Calculated properties

tetragonal TiMn$_{2}$Fe$_{5}$ (I4/mmm, No. 139) (at 2.5 GPa) was studied in LDA, where its magnetization M equals 0.35 μB per atom.
cubic Rh (Im$\bar{3}$m, No. 229) was studied in PBEsol (remark: doubtful), where its magnetization M equals 0.40 μB per atom.
hexagonal CeZnIn (P6$_{3}$/mmc, No. 194) was studied in r2SCAN (remark: doubtful: it relaxed to a cell whose proportions differ from the given one's by over 8%), where its magnetization M equals 0.40 μB per atom.
Within r2SCAN, tetragonal Np$_{2}$Rh$_{2}$Zn (P4/mbm, No. 127) is found to have a magnetization M of 1.41 μB per atom.
Within OFR2, Fe2Rh5Pt (I4/mmm) is found to have a magnetization M of 0.97 μB per atom.
Within LDA+SOC, cubic CrF$_{3}$ (Pm$\bar{3}$m, No. 221) is found to have a magnetization M of 0.75 μB per atom.
tetragonal SrYFe$_{2}$O$_{5}$ (P4/mmm, No. 123) was studied in OFR2, where its magnetization M equals 0.85 μB per atom.
Within SOGGA, Hf2CoPd3Ge3 (Amm2) (on the lattice of Ti2CoPd3Ge3) is found to have a magnetization M of 0.12 μB per atom.
Within PBEsol, orthorhombic Ir$_{2}$Co$_{3}$PtAl$_{2}$ (Pmmm, No. 47) (-0.5% biaxial strain in the (001) plane) is found to have a magnetization M of 0.59 μB per atom.
Within rVV10, orthorhombic Mo$_{2}$ZrSnS$_{8}$ (Amm2, No. 38) is found to have a magnetization M of 0.04 μB per atom.
cubic CrRuFeGa (F$\bar{4}$3m, No. 216) was studied in PBEsol, where its magnetization M equals 0.26 μB per atom.
Within WC, NiAuCo3In (P-6m2) is found to have a magnetization M of 0.84 μB per atom.